First-principles data

At the LDA level, PbSn5Se6 (C2/m) shows an E_f of -0.47 eV/atom.
At the PBEsol level, SrPtSb2 (No. 65) shows an E_f of -0.73 eV/atom.
According to SevenNet-l3i5 (machine-learned potential), Si4GeSn3 (No. 8) has an E_f of 0.13 eV/atom.
At the HSE06 level, NaSr2AcTe2Se2 (No. 10) shows an E_f of -1.92 eV/atom.
At the SevenNet-l3i5 (machine-learned potential) level, AlPOTeSe2 (No. 1) shows an E_f of -0.77 eV/atom.
At the HSE06 level, Pd2AgAu (No. 10) shows an E_f of -0.13 eV/atom.
According to r2SCAN, CsRb3Ni2O4 (No. 38) has an E_f of -1.30 eV/atom.
At the PBEsol level, Pd6AgAu3Sb2 (No. 8) shows an E_f of -0.24 eV/atom.
According to WC, NaLiTe (No. 216) (remark: doubtful: it includes the strain energy of another functional's geometry) has an E_f of -0.92 eV/atom.
According to MS2, Ga2AlBN4 (No. 111) has an E_f of -0.69 eV/atom.
At the MACE-MPA-0 (machine-learned potential) level, Sc2TiSnO7 (No. 8) shows an E_f of -3.00 eV/atom.
At the LDA level, InGaSSe2 (No. 9) shows an E_f of -0.54 eV/atom.